Calculated properties

An O atom (neighbours Ga at 1.82 Å (which has 4 O), Zn at 1.97 Å (4 O), In at 2.07 Å (5 O)) in a-In–Ga–Zn–O with cation ratio In:Ga:Zn = 3:2:1 (pristine, quenched model 2, 1 eV broadening, energies calibrated against the measured ZnO peak) was studied in LAK with a full core hole on r2SCAN geometries (remark: such values missed their lab check; a learned potential made the glass), where its rising-edge energy at 0.25 Mb in the O K-edge absorption spectrum equals 532.48 eV, its O K-edge XAS centroid (528–548 eV) equals 538.32 eV, its energy position of peak 1 of 2 in the O K-edge X-ray absorption near-edge structure equals 535.2 eV and its O K-edge XAS peak position (peak 2 of 2) equals 543.2 eV. An O atom (neighbours Ga at 1.84 Å (which has 4 O), Ga at 1.89 Å (4 O), Ga at 1.92 Å (4 O); 2.33 Å from the defect) at an O vacancy (charge +2; the missing O was bonded to 3 Ga; nearest metals Ga at 1.9 Å, Ga at 2.2 Å, Ga at 2.3 Å, Ga at 3.0 Å and Ga at 3.5 Å) in amorphous Ga-Zn-O with Ga:Zn = 5:1 (1 eV broadening applied, energy calibrant: measured ZnO peak) was studied in r2SCAN with half a core hole (remark: such values missed their lab check; a learned potential made the glass), where its rising-edge energy at 0.25 Mb in the O K-edge absorption spectrum equals 533.24 eV, its O K-edge XAS centroid (528–548 eV) equals 539.36 eV, its energy position of peak 1 of 2 in the O K-edge X-ray absorption near-edge structure equals 535.9 eV and its O K-edge XAS peak position (peak 2 of 2) equals 546.3 eV.